DFT results

With r²SCAN on r²SCAN+rVV10 geometries, we obtain for a surface O atom (bonded to H and Si, and to Fe of the adsorbate; level with the adsorbate-free surface's top heavy atom) beside the adsorbed product of the step O-Fe(C5H5)* + H2O → O-Fe(OH)* + CpH (earlier: FeCp2 binds at O-H and loses Cp as CpH) on α-cristobalite SiO₂(101) surface with 4.9 single silanol groups per nm² (0.61 nm⁻² coverage) (remark: the product may have lower forms) a Bader atomic charge q(O) in the electronic ground state of -1.48 e.
Calculations on B_Mg-N_O in cubic magnesium monoxide (MgO) in Fm3̄m (net charge 0 e) with DFT (r2SCAN) yield a q_Bader(O) averaged over 2 atoms 1.9 Å from the defect center of -1.67 e, a q_Bader(Mg) averaged over 2 atoms 2.1 Å from the defect center of 1.65 e, a q_Bader(Mg) averaged over 2 atoms 2.5 Å from the defect center of 1.66 e, a QTAIM charge of a single O atom 2.7 Å away from the defect centre of -1.67 e, a q_Bader(O) averaged over 2 atoms 2.9 Å from the defect center of -1.64 e and a QTAIM charge of a single Mg atom 2.9 Å away from the defect centre of 1.67 e.
Calculations on F on O's site next to Y on Ge's site in α-quartz GeO2 in P3121 (charge 0) with DFT (r2SCAN) yield a QTAIM charge of a single O atom 3.2 Å away from the defect centre of -1.27 e, a q_Bader(O) averaged over 2 atoms 3.4 Å from the defect center of -1.25 e, a q_Bader(O) averaged over 2 atoms 3.6 Å from the defect center of -1.25 e, a QTAIM charge of a single Ge atom 3.6 Å away from the defect centre of 2.48 e, a q_Bader(Ge) averaged over 2 atoms 4.0 Å from the defect center of 2.50 e and a QTAIM charge of a single Ge atom 4.2 Å away from the defect centre of 2.49 e.
With r²SCAN on r²SCAN+rVV10 geometries, we obtain for a surface O atom (bonded to H and 2 La; 0.1 Å above the adsorbate-free surface's top heavy atom) beside the adsorbed product of the step O-Zr(NEtMe)3* + H2O → O-Zr(NEtMe)2(OH)* + HNEtMe (earlier: Zr(NEtMe)4 binds at O-H and loses NEtMe as HNEtMe) on hydroxylated hexagonal La₂O₃(0001) with a surface OH concentration of 10.0 × 10¹⁴ cm⁻² (0.83 nm⁻² coverage) (remark: one of several forms of this termination; the surface is metastable, as it has a lower form; the product may have lower forms; a little less sure, as it converged slowly) an atoms-in-molecules (AIM) charge on O with the core vacancy present and its charge counted of -0.85 e.
With DFT (r2SCAN), we obtain for Al on Hf's site next to Ga on Hf's site in HfZrO4 in Pc (polar orthorhombic phase, Hf and Zr in alternate (001) planes, charge -2) a QTAIM charge of a single O atom 1.0 Å away from the defect centre of -1.36 e, a QTAIM charge of a single O atom 1.7 Å away from the defect centre of -1.39 e, a q_Bader(O) averaged over 2 atoms 2.4 Å from the defect center of -1.36 e, a QTAIM charge of a single Zr atom 2.8 Å away from the defect centre of 2.67 e, a QTAIM charge of a single O atom 2.8 Å away from the defect centre of -1.32 e and a mean Bader charge on the 2 O atoms in the lower-valued of 2 groups at 2.9 Å from the defect centre of -1.42 e.
Calculations on Sr_Hf-Cuᵢ in monoclinic hafnium(IV) oxide in P2₁/c (net charge +1 e) with DFT (r2SCAN) yield a QTAIM charge of a single O atom 3.0 Å away from the defect centre of -1.36 e, a net Bader charge of one oxygen atom located 3.1 Å from the center of the defect, for the lower-valued of 2 kinds of site there of -1.36 e, a q_Bader(O) at 3.1 Å from the defect centre (mean of 2 atoms, higher-valued of 2 distinct sets there) of -1.17 e, a QTAIM charge of a single Hf atom 3.2 Å away from the defect centre of 2.60 e, a QTAIM charge of a single O atom 3.5 Å away from the defect centre of -1.34 e and a QTAIM charge of a single O atom 3.8 Å away from the defect centre of -1.34 e.
With DFT (r2SCAN), we obtain for an O atom (bonded to 2 Ti at 2.14 to 2.33 Å and 3 Zr at 2.22 to 2.37 Å; 2.4 Å from the defect's centre; 1.5 Å outside the electrode's outer plane that the polarization points towards) at a Ti vacancy (in the electrode's outer plane that the polarization points towards) in a stack of orthorhombic Hf₀.₅Zr₀.₅O₂ sandwiched between two TiN(111) electrodes (remark: one small model of the interface; atoms move off their sites; the stack's own moments are left out) a net atomic charge of O from Bader analysis of the ground state of -1.44 e.
Calculations on Ga_Al-La_Al in alpha-aluminum(III) oxide (charge 0, atom: O with 3 Al at 1.83 to 1.94 Å and 1 La at 2.49 Å, 2.5 Å from the defect) with DFT (r2SCAN) yield a ground-state q_Bader(O) of -1.63 e and an O Bader charge variation ΔQ with respect to the perfect lattice of 0.05 e.
With DFT (r2SCAN), we obtain for F on O's site next to a vacancy of Al in rhombohedral LaAlO3 in R-3c (charge -2) a QTAIM charge of a single O atom 2.2 Å away from the defect centre of -1.45 e, a q_Bader(O) averaged over 3 atoms 2.3 Å from the defect center of -1.45 e, a QTAIM charge of a single La atom 2.7 Å away from the defect centre of 2.16 e, a q_Bader(La) averaged over 3 atoms 2.8 Å from the defect center of 2.15 e, a QTAIM charge of a single Al atom 2.9 Å away from the defect centre of 2.51 e and a QTAIM charge of a single O atom 3.0 Å away from the defect centre of -1.45 e.
With DFT (r2SCAN), we obtain for Ga_Zr-Ta_Zr in monoclinic zirconium(IV) oxide in P2₁/c (net charge 0 e) a q_Bader(O) averaged over 2 atoms 3.0 Å from the defect center of -1.29 e, a QTAIM charge of a single Zr atom 3.1 Å away from the defect centre of 2.67 e, a q_Bader(O) averaged over 2 atoms 3.2 Å from the defect center of -1.31 e, a QTAIM charge of a single O atom 3.8 Å away from the defect centre of -1.33 e, a QTAIM charge of a single O atom 3.9 Å away from the defect centre of -1.34 e and a QTAIM charge of a single Zr atom 4.4 Å away from the defect centre of 2.67 e.
With r²SCAN on r²SCAN+rVV10 geometries, we obtain for an O atom (in CO; bonded to C) of reacted COS (split into CO (on Co) and S (on Co)) on clean Co(0001) surface (1.19 nm⁻² coverage) (remark: other products may be lower) a Bader atomic charge q(O) in the electronic ground state of -1.07 e, an atoms-in-molecules (AIM) charge on O with the core vacancy present and its charge counted of -0.71 e, an O atomic spin moment (ground state) of -0.11 Bohr magnetons, a local spin magnetic moment on O in the core-hole state of -0.04 Bohr magnetons and an adsorbate Bader electron gain in the core-hole state (overstates charge transfer) of 0.93.
With r²SCAN on r²SCAN+rVV10 geometries, we obtain for a surface O atom (bonded to 2 In, and to N of the adsorbate; 0.1 Å below the adsorbate-free surface's top heavy atom) beside reacted NF3 (split into NO (with O from the slab, on O) and 3 × F (on In)) on clean bixbyite In₂O₃(111) surface (0.56 nm⁻² coverage) (remark: other products may be lower) a Bader atomic charge q(O) in the electronic ground state of -0.83 e.
Calculations on Li_Ga-Ti_Ga in beta-gallium sesquioxide in C2/m (-1 charge state, on the gallium site with 6 oxygen neighbors between 1.94 and 2.07 Å) with DFT (r2SCAN) yield a q_Bader(O) averaged over 2 atoms 3.3 Å from the defect center of -1.29 e, a QTAIM charge of a single O atom 3.4 Å away from the defect centre of -1.31 e, a QTAIM charge of a single O atom 3.5 Å away from the defect centre of -1.32 e, a QTAIM charge of a single Ga atom 4.0 Å away from the defect centre of 2.00 e, a QTAIM charge of a single Ga atom 4.1 Å away from the defect centre of 1.89 e and a QTAIM charge of a single Ga atom 4.4 Å away from the defect centre of 1.99 e.
Calculations on an O atom (in CHO2; bonded to C, and to Si of the surface) of the adsorbed product of the step NH2* + HCOOH → O2CH* + NH3 on β-Si3N4(10-10) with 4.5 NH2 and 4.5 NH per nm² (coverage 0.76 per nm²) with r²SCAN on r²SCAN+rVV10 geometries (remark: the product may have lower forms) yield a Bader atomic charge q(O) in the electronic ground state of -1.41 e, an atoms-in-molecules (AIM) charge on O with the core vacancy present and its charge counted of -0.82 e and an adsorbate Bader electron gain in the core-hole state (overstates charge transfer) of 0.21.
With r²SCAN on r²SCAN+rVV10 geometries, we obtain for a surface O atom (bonded to H and Ti, and to Hf of the adsorbate; 0.5 Å above the adsorbate-free surface's top heavy atom) beside intact adsorbed HfCl4 on hydroxylated anatase TiO2(001), with 4.7 terminal OH per nm² (coverage 0.78 per nm²) (remark: the real surface's full reconstruction is left out) a Bader atomic charge q(O) in the electronic ground state of -1.26 e and an atoms-in-molecules (AIM) charge on O with the core vacancy present and its charge counted of -0.82 e.
With r²SCAN on r²SCAN+rVV10 geometries, we obtain for a surface O atom (bonded to 3 Cu, and to Al of the adsorbate; 0.4 Å below the adsorbate-free surface's top heavy atom) beside reacted AlEt3 (split into C4H10Al (on Cu and O) and C2H5O (with O from the slab, with no bond to the surface)) on pristine Cu₂O(111) (0.81 nm⁻² coverage) (remark: another termination may be more stable; the surface is metastable, as it has a lower form; other products may be lower) a Bader atomic charge q(O) in the electronic ground state of -1.31 e and an atoms-in-molecules (AIM) charge on O with the core vacancy present and its charge counted of -0.85 e.
Calculations on Al_Zn-Cu_Zn in wurtzite zinc monoxide (charge 0, atom: O with 1 Al at 1.75 Å and 2 Zn at 1.96 to 1.97 Å, 1.7 Å from the defect) with DFT (r2SCAN) yield a ground-state q_Bader(O) of -1.45 e and an O Bader charge variation ΔQ with respect to the perfect lattice of -0.18 e.
Calculations on Ge_Y-Oᵢ in cubic yttrium sesquioxide in Ia3̄ (charge +1, on the Y site with 6 O at 2.25 to 2.33 Å, atom: O with 1 O at 1.48 Å, 1 Ge at 1.92 Å and 2 Y at 2.48 to 2.69 Å, part of the defect) with DFT (r2SCAN) yield a ground-state q_Bader(O) of -0.72 e and an O Bader charge variation ΔQ with respect to the perfect lattice of 0.75 e.
Calculations on an O atom (bonded to 1 Hf at 1.97 Å and 2 Mo at 2.03 to 2.09 Å; 3.4 Å from the defect's centre; 1.3 Å outside the electrode's outer plane) at Y on Hf's site (3.0 Å into the monoclinic HfO2(010) from the electrode's outer plane) in a stack of monoclinic HfO2(010) between Mo(110) electrodes with 5.6 more O per nm² with DFT (r2SCAN) (remark: one small model of the interface; atoms move off their sites) yield a net atomic charge of O from Bader analysis of the ground state of -1.28 e.
Calculations on Oᵢ in hexagonal vanadium disilicide (VSi₂) in P6₂22 (other low-energy O position, 2 Si + 1 V coordination, distance to nearest ideal Si site 1.39 Å) with DFT (r2SCAN) yield a partial charge on oxygen from Bader analysis of -1.67 e and a QTAIM atomic basin volume of O of 9.4 Å³.
Calculations on an O atom (bonded to C, and to C of the surface; accepting an H bond from O) of intact adsorbed acetylacetone (enol) on clean diamond(100) in the symmetric-dimer (2×1) structure (0.99 nm⁻² coverage) with r²SCAN on r²SCAN+rVV10 geometries (remark: at best metastable, as a reacted form is lower) yield a Bader atomic charge q(O) in the electronic ground state of -1.07 e, an atoms-in-molecules (AIM) charge on O with the core vacancy present and its charge counted of -0.64 e and an adsorbate Bader electron gain in the core-hole state (overstates charge transfer) of 0.42.